Simulation summary

1. non-crystalline InGaZnO4 formed by cooling at 3 kelvin per picosecond, O atom (of a hydroxyl; neighbours Zn at 1.97 Å (which has 4 O), Zn at 1.99 Å (5 O); H at 0.972 Å; 0.97 Å from the defect) at interstitial H (charge +1; as a hydroxyl; nearest metals Zn at 2.4 Å, Zn at 2.5 Å, In at 2.7 Å, Ga at 2.7 Å and Zn at 2.8 Å): DFT (r2SCAN) (remark: such values missed their lab check; a learned potential made the glass; includes a lasting rearrangement of the glass; the sign means little, as η is near 1) oxygen-17 quadrupolar coupling C_Q 6.35 MHz, quadrupolar asymmetry 0.98